r²SCAN predicts that BiGeO6Sb in P312, trigonal has a vibrational Helmholtz free energy at 50 K of 69 meV per atom, a vibrational Helmholtz free energy at 100 K of 67 meV per atom, a vibrational Helmholtz free energy at 200 K of 58 meV per atom, a vibrational Helmholtz free energy at 298 K of 41 meV per atom, a vibrational Helmholtz free energy at 600 K of -45 meV per atom and a vibrational Helmholtz free energy at 1000 K of -214 meV per atom.
r²SCAN predicts that O5Ta2 in Cm, monoclinic has a vibrational Helmholtz free energy at 50 K of 73 meV per atom, a vibrational Helmholtz free energy at 100 K of 71 meV per atom, a vibrational Helmholtz free energy at 200 K of 62 meV per atom, a vibrational Helmholtz free energy at 298 K of 46 meV per atom, a vibrational Helmholtz free energy at 600 K of -37 meV per atom and a vibrational Helmholtz free energy at 1000 K of -202 meV per atom.
r²SCAN gives Ni2VGa in Fm-3m a vibrational Helmholtz free energy at 50 K of 31 meV per atom, a vibrational Helmholtz free energy at 100 K of 27 meV per atom, a vibrational Helmholtz free energy at 200 K of 7 meV per atom, a vibrational Helmholtz free energy at 298 K of -23 meV per atom, a vibrational Helmholtz free energy at 600 K of -158 meV per atom and a vibrational Helmholtz free energy at 1000 K of -396 meV per atom.
r²SCAN predicts that BPd3 in Pnma, orthorhombic has a vibrational Helmholtz free energy at 50 K of 38 meV per atom, a vibrational Helmholtz free energy at 100 K of 35 meV per atom, a vibrational Helmholtz free energy at 200 K of 18 meV per atom, a vibrational Helmholtz free energy at 298 K of -9 meV per atom, a vibrational Helmholtz free energy at 600 K of -133 meV per atom and a vibrational Helmholtz free energy at 1000 K of -357 meV per atom.
r²SCAN+rVV10 gives In2S2Se2Sr in Cccm, orthorhombic a vibrational Helmholtz free energy at 50 K of 28 meV per atom, a vibrational Helmholtz free energy at 100 K of 22 meV per atom, a vibrational Helmholtz free energy at 200 K of 0.0 meV per atom, a vibrational Helmholtz free energy at 298 K of -34 meV per atom, a vibrational Helmholtz free energy at 600 K of -180 meV per atom and a vibrational Helmholtz free energy at 1000 K of -434 meV per atom.
r²SCAN+U predicts that γ-FeNaO2 has a vibrational Helmholtz free energy at 50 K of 60 meV per atom, a vibrational Helmholtz free energy at 100 K of 58 meV per atom, a vibrational Helmholtz free energy at 200 K of 47 meV per atom, a vibrational Helmholtz free energy at 298 K of 28 meV per atom, a vibrational Helmholtz free energy at 600 K of -67 meV per atom and a vibrational Helmholtz free energy at 1000 K of -249 meV per atom.
r²SCAN+rVV10 gives Ga4MnSe8Zn in C2, monoclinic a vibrational Helmholtz free energy at 50 K of 29 meV per atom, a vibrational Helmholtz free energy at 100 K of 24 meV per atom, a vibrational Helmholtz free energy at 200 K of 3 meV per atom, a vibrational Helmholtz free energy at 298 K of -29 meV per atom, a vibrational Helmholtz free energy at 600 K of -169 meV per atom and a vibrational Helmholtz free energy at 1000 K of -416 meV per atom.
r²SCAN gives CrN2Sc in R-3m, rhombohedral a vibrational Helmholtz free energy at 50 K of 76 meV per atom, a vibrational Helmholtz free energy at 100 K of 76 meV per atom, a vibrational Helmholtz free energy at 200 K of 71 meV per atom, a vibrational Helmholtz free energy at 298 K of 60 meV per atom, a vibrational Helmholtz free energy at 600 K of -8 meV per atom and a vibrational Helmholtz free energy at 1000 K of -154 meV per atom.
r²SCAN predicts that Se4V2Zr in Cm, monoclinic has a vibrational Helmholtz free energy at 50 K of 31 meV per atom, a vibrational Helmholtz free energy at 100 K of 27 meV per atom, a vibrational Helmholtz free energy at 200 K of 9 meV per atom, a vibrational Helmholtz free energy at 298 K of -20 meV per atom, a vibrational Helmholtz free energy at 600 K of -152 meV per atom and a vibrational Helmholtz free energy at 1000 K of -387 meV per atom.
r²SCAN predicts that Na2O7P2Pd in C2/c, monoclinic has a vibrational Helmholtz free energy at 50 K of 85 meV per atom, a vibrational Helmholtz free energy at 100 K of 84 meV per atom, a vibrational Helmholtz free energy at 200 K of 75 meV per atom, a vibrational Helmholtz free energy at 298 K of 59 meV per atom, a vibrational Helmholtz free energy at 600 K of -21 meV per atom and a vibrational Helmholtz free energy at 1000 K of -180 meV per atom.
r²SCAN predicts that CGaV2 MAX phase has a vibrational Helmholtz free energy at 50 K of 64 meV per atom, a vibrational Helmholtz free energy at 100 K of 62 meV per atom, a vibrational Helmholtz free energy at 200 K of 53 meV per atom, a vibrational Helmholtz free energy at 298 K of 36 meV per atom, a vibrational Helmholtz free energy at 600 K of -52 meV per atom and a vibrational Helmholtz free energy at 1000 K of -225 meV per atom.
r²SCAN predicts that Co6MgP4 in P-6m2, hexagonal has a vibrational Helmholtz free energy at 50 K of 51 meV per atom, a vibrational Helmholtz free energy at 100 K of 50 meV per atom, a vibrational Helmholtz free energy at 200 K of 40 meV per atom, a vibrational Helmholtz free energy at 298 K of 22 meV per atom, a vibrational Helmholtz free energy at 600 K of -74 meV per atom and a vibrational Helmholtz free energy at 1000 K of -258 meV per atom.
r²SCAN gives Be2La2O5 in C2/c, monoclinic a vibrational Helmholtz free energy at 50 K of 76 meV per atom, a vibrational Helmholtz free energy at 100 K of 74 meV per atom, a vibrational Helmholtz free energy at 200 K of 65 meV per atom, a vibrational Helmholtz free energy at 298 K of 50 meV per atom, a vibrational Helmholtz free energy at 600 K of -32 meV per atom and a vibrational Helmholtz free energy at 1000 K of -194 meV per atom.
r²SCAN predicts that AgNa2O7P2 in C2/c, monoclinic has a vibrational Helmholtz free energy at 50 K of 82 meV per atom, a vibrational Helmholtz free energy at 100 K of 80 meV per atom, a vibrational Helmholtz free energy at 200 K of 70 meV per atom, a vibrational Helmholtz free energy at 298 K of 53 meV per atom, a vibrational Helmholtz free energy at 600 K of -32 meV per atom and a vibrational Helmholtz free energy at 1000 K of -197 meV per atom.
r²SCAN gives Ba3GaN3 in P63/m a vibrational Helmholtz free energy at 50 K of 40 meV per atom, a vibrational Helmholtz free energy at 100 K of 36 meV per atom, a vibrational Helmholtz free energy at 200 K of 17 meV per atom, a vibrational Helmholtz free energy at 298 K of -12 meV per atom, a vibrational Helmholtz free energy at 600 K of -141 meV per atom and a vibrational Helmholtz free energy at 1000 K of -371 meV per atom.
r²SCAN predicts that La2WN4 in Fddd has a vibrational Helmholtz free energy at 50 K of 62 meV per atom, a vibrational Helmholtz free energy at 100 K of 59 meV per atom, a vibrational Helmholtz free energy at 200 K of 47 meV per atom, a vibrational Helmholtz free energy at 298 K of 26 meV per atom, a vibrational Helmholtz free energy at 600 K of -75 meV per atom and a vibrational Helmholtz free energy at 1000 K of -263 meV per atom.
r²SCAN predicts that Ga2Hf5N3 in R-3m, rhombohedral has a vibrational Helmholtz free energy at 50 K of 46 meV per atom, a vibrational Helmholtz free energy at 100 K of 43 meV per atom, a vibrational Helmholtz free energy at 200 K of 28 meV per atom, a vibrational Helmholtz free energy at 298 K of 3 meV per atom, a vibrational Helmholtz free energy at 600 K of -112 meV per atom and a vibrational Helmholtz free energy at 1000 K of -322 meV per atom.
r²SCAN predicts that AgGeO(AsO4) in C2/c has a vibrational Helmholtz free energy at 50 K of 70 meV per atom, a vibrational Helmholtz free energy at 100 K of 68 meV per atom, a vibrational Helmholtz free energy at 200 K of 58 meV per atom, a vibrational Helmholtz free energy at 298 K of 41 meV per atom, a vibrational Helmholtz free energy at 600 K of -47 meV per atom and a vibrational Helmholtz free energy at 1000 K of -219 meV per atom.
r²SCAN predicts that AsO4Rh in I41md, tetragonal has a vibrational Helmholtz free energy at 50 K of 79 meV per atom, a vibrational Helmholtz free energy at 100 K of 78 meV per atom, a vibrational Helmholtz free energy at 200 K of 72 meV per atom, a vibrational Helmholtz free energy at 298 K of 59 meV per atom, a vibrational Helmholtz free energy at 600 K of -14 meV per atom and a vibrational Helmholtz free energy at 1000 K of -164 meV per atom.
r²SCAN+rVV10 gives Au2O10Se3 in Cmc21, orthorhombic a vibrational Helmholtz free energy at 50 K of 70 meV per atom, a vibrational Helmholtz free energy at 100 K of 67 meV per atom, a vibrational Helmholtz free energy at 200 K of 55 meV per atom, a vibrational Helmholtz free energy at 298 K of 36 meV per atom, a vibrational Helmholtz free energy at 600 K of -58 meV per atom and a vibrational Helmholtz free energy at 1000 K of -237 meV per atom.
r²SCAN predicts that O11PbTa4 in R32, rhombohedral has a vibrational Helmholtz free energy at 50 K of 67 meV per atom, a vibrational Helmholtz free energy at 100 K of 64 meV per atom, a vibrational Helmholtz free energy at 200 K of 54 meV per atom, a vibrational Helmholtz free energy at 298 K of 35 meV per atom, a vibrational Helmholtz free energy at 600 K of -56 meV per atom and a vibrational Helmholtz free energy at 1000 K of -233 meV per atom.
r²SCAN gives α-Mg2O7V2 a vibrational Helmholtz free energy at 50 K of 79 meV per atom, a vibrational Helmholtz free energy at 100 K of 78 meV per atom, a vibrational Helmholtz free energy at 200 K of 71 meV per atom, a vibrational Helmholtz free energy at 298 K of 57 meV per atom, a vibrational Helmholtz free energy at 600 K of -18 meV per atom and a vibrational Helmholtz free energy at 1000 K of -171 meV per atom.
r²SCAN+rVV10 predicts that Sn3SeS3 in P21/m has a vibrational Helmholtz free energy at 50 K of 27 meV per atom, a vibrational Helmholtz free energy at 100 K of 21 meV per atom, a vibrational Helmholtz free energy at 200 K of -4 meV per atom, a vibrational Helmholtz free energy at 298 K of -39 meV per atom, a vibrational Helmholtz free energy at 600 K of -190 meV per atom and a vibrational Helmholtz free energy at 1000 K of -451 meV per atom.
r²SCAN+U predicts that CaF4V in I41md, tetragonal has a vibrational Helmholtz free energy at 50 K of 49 meV per atom, a vibrational Helmholtz free energy at 100 K of 47 meV per atom, a vibrational Helmholtz free energy at 200 K of 35 meV per atom, a vibrational Helmholtz free energy at 298 K of 14 meV per atom, a vibrational Helmholtz free energy at 600 K of -90 meV per atom and a vibrational Helmholtz free energy at 1000 K of -285 meV per atom.
r²SCAN gives AgO8P2Sr2 in C2/m, monoclinic a vibrational Helmholtz free energy at 50 K of 79 meV per atom, a vibrational Helmholtz free energy at 100 K of 77 meV per atom, a vibrational Helmholtz free energy at 200 K of 66 meV per atom, a vibrational Helmholtz free energy at 298 K of 48 meV per atom, a vibrational Helmholtz free energy at 600 K of -40 meV per atom and a vibrational Helmholtz free energy at 1000 K of -210 meV per atom.
r²SCAN+rVV10 gives AgSeTeY in Cmm2, orthorhombic a vibrational Helmholtz free energy at 50 K of 19 meV per atom, a vibrational Helmholtz free energy at 100 K of 11 meV per atom, a vibrational Helmholtz free energy at 200 K of -18 meV per atom, a vibrational Helmholtz free energy at 298 K of -59 meV per atom, a vibrational Helmholtz free energy at 600 K of -229 meV per atom and a vibrational Helmholtz free energy at 1000 K of -514 meV per atom.
r²SCAN+U gives NiScF5 in C2/c a vibrational Helmholtz free energy at 50 K of 53 meV per atom, a vibrational Helmholtz free energy at 100 K of 51 meV per atom, a vibrational Helmholtz free energy at 200 K of 40 meV per atom, a vibrational Helmholtz free energy at 298 K of 20 meV per atom, a vibrational Helmholtz free energy at 600 K of -79 meV per atom and a vibrational Helmholtz free energy at 1000 K of -269 meV per atom.
r²SCAN+U predicts that As2F12MnO4S2 in Fdd2, orthorhombic has a vibrational Helmholtz free energy at 50 K of 65 meV per atom, a vibrational Helmholtz free energy at 100 K of 60 meV per atom, a vibrational Helmholtz free energy at 200 K of 44 meV per atom, a vibrational Helmholtz free energy at 298 K of 20 meV per atom, a vibrational Helmholtz free energy at 600 K of -89 meV per atom and a vibrational Helmholtz free energy at 1000 K of -290 meV per atom.
r²SCAN predicts that SrTiF6·2H2O in P21/c has a vibrational Helmholtz free energy at 50 K of 128 meV per atom, a vibrational Helmholtz free energy at 100 K of 126 meV per atom, a vibrational Helmholtz free energy at 200 K of 115 meV per atom, a vibrational Helmholtz free energy at 298 K of 97 meV per atom, a vibrational Helmholtz free energy at 600 K of 9 meV per atom and a vibrational Helmholtz free energy at 1000 K of -157 meV per atom.
r²SCAN predicts that B5CuO10Tm in Ibam, orthorhombic has a vibrational Helmholtz free energy at 50 K of 113 meV per atom, a vibrational Helmholtz free energy at 100 K of 112 meV per atom, a vibrational Helmholtz free energy at 200 K of 106 meV per atom, a vibrational Helmholtz free energy at 298 K of 95 meV per atom, a vibrational Helmholtz free energy at 600 K of 33 meV per atom and a vibrational Helmholtz free energy at 1000 K of -97 meV per atom.
r²SCAN+U gives MgMnVF6 in P42nm a vibrational Helmholtz free energy at 50 K of 53 meV per atom, a vibrational Helmholtz free energy at 100 K of 51 meV per atom, a vibrational Helmholtz free energy at 200 K of 41 meV per atom, a vibrational Helmholtz free energy at 298 K of 22 meV per atom, a vibrational Helmholtz free energy at 600 K of -75 meV per atom and a vibrational Helmholtz free energy at 1000 K of -261 meV per atom.
r²SCAN predicts that As2Fe2Sr in I4/mmm, tetragonal has a vibrational Helmholtz free energy at 50 K of 29 meV per atom, a vibrational Helmholtz free energy at 100 K of 25 meV per atom, a vibrational Helmholtz free energy at 200 K of 4 meV per atom, a vibrational Helmholtz free energy at 298 K of -27 meV per atom, a vibrational Helmholtz free energy at 600 K of -167 meV per atom and a vibrational Helmholtz free energy at 1000 K of -411 meV per atom.